With r2SCAN meta-GGA, we obtain for an O atom (bonded to 1 In, 1 Ga and 2 Zn; 3.68 Å from the defect) at an O vacancy holding one H (charge -1; as H on metal; the missing O was bonded to 1 In, 1 Ga and 2 Zn; nearest metals Zn at 1.3 Å, Ga at 1.9 Å, Zn at 1.9 Å, In at 2.6 Å and Ga at 3.2 Å) in amorphous phase of InGaZnO4 (3 K/ps quench) (remark: not checked against measurements; a learned potential made the glass; it may ionize in a larger cell; metals trap two of the electrons, and in HSE06 such forms are almost never as stable as charge +1; without the cell's charged background, about 0.2 eV higher per unit of positive charge; with the core hole its sign may differ) an initial-state O 1s binding-energy shift (relative to its element's mean in the defect-free film) of 0.19 eV and an initial-state O 1s binding-energy shift (relative to the same atom without the defect) of -0.20 eV.
Calculations on an O atom (bonded to 2 In, 1 Ga and 1 Zn; 3.53 Å from the defect) at interstitial H (charge -1; as a hydroxyl; nearest metals Zn at 2.6 Å, Zn at 2.7 Å, In at 2.7 Å, Ga at 3.0 Å and Zn at 3.2 Å) in amorphous mixed oxide of indium, gallium and zinc in the atomic proportions 2:1:2 with r2SCAN meta-GGA (remark: not checked against measurements; a learned potential made the glass; it may ionize in a larger cell; metals trap two of the electrons, and in HSE06 such forms are almost never as stable as charge +1; includes a lasting rearrangement of the glass; without the cell's charged background, about 0.2 eV higher per unit of positive charge; with the core hole its sign may differ) yield an initial-state O 1s binding-energy shift (relative to its element's mean in the defect-free film) of -0.24 eV and an initial-state O 1s binding-energy shift (relative to the same atom without the defect) of 0.11 eV.
With r2SCAN meta-GGA, we obtain for an O atom (of a hydroxyl; neighbours Ga at 1.95 Å (which has 4 O), In at 2.23 Å (6 O); H at 0.982 Å; 0.98 Å from the defect) at an O vacancy holding two H (charge +2; as one H on metal and a hydroxyl; the missing O was bonded to 1 In and 2 Ga; nearest metals Ga at 1.8 Å, Ga at 1.9 Å, In at 2.3 Å, Ga at 3.1 Å and Ga at 3.3 Å) in indium gallium oxide (amorphous, 1 In per 5 Ga) (remark: not checked against measurements; a learned potential made the glass; without the cell's charged background, about 0.2 eV higher per unit of positive charge; with the core hole its sign may differ) an initial-state O 1s binding-energy shift (relative to its element's mean in the defect-free film) of 0.79 eV and an initial-state O 1s binding-energy shift (relative to the same atom without the defect) of 1.35 eV.
Calculations on an O atom (bonded to 1 Ga and 2 Zn; 2.84 Å from the defect) at an O vacancy holding two H (charge 0; as two H on metals; the missing O was bonded to 2 Ga and 1 Zn; nearest metals Ga at 1.8 Å, Ga at 1.9 Å, Zn at 2.4 Å, Zn at 2.6 Å and Ga at 3.4 Å) in gallium zinc oxide (amorphous, 1 Ga per 1 Zn) with r2SCAN meta-GGA (remark: not checked against measurements; a learned potential made the glass; includes a lasting rearrangement of the glass; with the core hole its sign may differ) yield an initial-state O 1s binding-energy shift (relative to its element's mean in the defect-free film) of -0.57 eV and an initial-state O 1s binding-energy shift (relative to the same atom without the defect) of 0.00 eV.